DFT results

Cl₂FTlV (space group Cmcm, No. 63) was studied in r2SCAN+rVV10, where its average volume per atom equals 21.6 Å³ per atom.

Cs₂F₄LiNa (space group Amm2, No. 38) was studied in r2SCAN0, where its average volume per atom equals 18.8 Å³ per atom.

VSiB (space group Cmcm) was studied in DFT-PBE, where its net magnetic moment μ equals 0.00 μ_B/atom.

Within DFT-r2SCAN, ZrB6 (space group Pm-3m) is found to have a rigidity modulus of 75 GPa and an E of 196 GPa.

B₆Cu₂S₃ (space group F4₁32, No. 210) (spin-paired calculation) was studied in r2SCANh, where its theoretical smallest direct band-gap energy Eg,dir equals 1.93 eV and its calculated density equals 3.54 g/cc.

Li₂MgO₈P₂Sr (space group P3̄, No. 147) was studied in DFT-r2SCAN, where its calculated density equals 3.52 g/cc, its energy above the lowest-energy combination of other phases equals -1 meV/atom and its E_coh per atom equals 5.44 eV atom⁻¹.

Within DFT-r2SCAN, rhombohedral cadmium uranate is found to have a calculated density of 9.12 g/cc, an energy above the lowest-energy combination of other phases of 17 meV/atom and an E_coh per atom of 5.62 eV atom⁻¹.

Ir₃Sb₄U₃ (space group I4̄3d, No. 220) was studied in DFT-PBE, where its average volume per atom equals 22.3 Å³ per atom.

Within DFT-r2SCAN, HfO₃Zn (space group R3̄, No. 148) is found to have an average volume per atom of 11.5 Å³ per atom.

Within DFT-PBEsol, Ba₂F₆LiNa (space group R3̄, No. 148) is found to have a calculated density of 5.01 g/cc.

As₂Se₂Te (space group C2, No. 5) was studied in DFT-r2SCAN, where its ε∞ (r2SCAN) equals 13.77.

half-Heusler FeTeZr was studied in r2SCAN+rVV10, where its average volume per atom equals 18.3 Å³ per atom.

As₂Mg₂Mn (space group P3̄m1, No. 164) was studied in DFT-r2SCAN, where its maximum local moment m_max equals 4.50 Bohr magnetons, its spontaneous magnetization equals 0.00 T and its ferromagnetic stabilization energy relative to the lowest competing magnetic order equals -14 meV per magnetic atom.

Within DFT-r2SCAN, the LuPd₂Si₂ (103) surface (space group I4/mmm, No. 139) is found to have a surface energy γ of 1.39 J m⁻².

Within an optimally tuned hybrid (PBE-based, with a spin-orbit correction), B₂F₂O₃Sr (space group P2₁, No. 4) is found to have a min. direct gap minus Eg (optimally tuned hybrid DFT) of 0.56 eV.

F₆FeRu (space group P321, No. 150) was studied in r2SCAN+rVV10, where its enthalpy of formation equals -2.20 eV atom⁻¹.